PBEsol gives nickel germanide (Ni$_2$Ge) (space group P$\bar{6}$2m) (+1% equibiaxial strain in (0001)) a mean density of states in a window of roughly ±0.2 eV centred on E$_F$ of 0.446 states/eV per atom, an elastic strain energy of 1.860 meV atom⁻¹ and a ⟨σ$_∥$⟩ (tension positive) of 2.034 GPa.
AM05 gives yttrium titanium oxide (Y$_3$TiO) (space group Pm$\bar{3}$m) a mean density of states in a window of roughly ±0.2 eV centred on E$_F$ of 1.320 states/eV per atom, a spin polarization near the Fermi level of 5.20 % and a largest single-site spin moment (m$_{max}$) of 0.469 μB.
PBEsol predicts that rhodium cobalt oxide (RhCo$_3$O) (space group Pm$\bar{3}$m) has a mean density of states in a window of roughly ±0.2 eV centred on E$_F$ of 1.302 states/eV per atom, a spin polarization near the Fermi level of -64.88 %, a polycrystalline shear modulus in the Voigt-Reuss-Hill approximation of 88.74 GPa, a Young's modulus E in the Hill approximation of 235.4 GPa, a c$_{11}$ of 359.0 GPa and a c$_{12}$ of 159.1 GPa.
LAK predicts that strontium lanthanum zinc silicide (SrLaZn$_2$Si$_2$) (space group P$\bar{3}$m1) (+2.25% biaxial strain parallel to (0001), zero out-of-plane strain) has a mean density of states in a window of roughly ±0.2 eV centred on E$_F$ of 0.365 states/eV per atom.
PBEsol+SOC predicts that sodium silver vanadium telluride (NaAg$_3$VTe$_4$) (space group P$\bar{4}$3m) has a mean density of states in a window of roughly ±0.2 eV centred on E$_F$ of 0.394 states/eV per atom, a largest single-site spin moment (m$_{max}$) of 1.269 μB and a largest absolute orbital contribution to an atom's magnetic moment of 0.028 μB.
HSE06 gives Al3Te2Se2 (space group C2/m) (on the lattice of Sc3Te2Se2) a mean density of states in a window of roughly ±0.2 eV centred on E$_F$ of 0.227 states/eV per atom.
optB88-vdW predicts that intermetallic FeCo (space group Pnma) (at the lattice parameters of TiCo) has a mean density of states in a window of roughly ±0.2 eV centred on E$_F$ of 0.908 states/eV per atom, a spin polarization near the Fermi level of -60.69 % and a largest single-site spin moment (m$_{max}$) of 2.753 μB. As measured, unstrained FeCo (Pm-3m) has an ordered moment of 2.9 μB (for Fe).
rev-vdW-DF2 gives ZnGeSe (space group P3m1) (on the lattice of HgGeSe) a mean density of states in a window of roughly ±0.2 eV centred on E$_F$ of 0.187 states/eV per atom and a mean Fermi velocity ⟨v$_F$⟩ of 4.548 10⁵ m/s.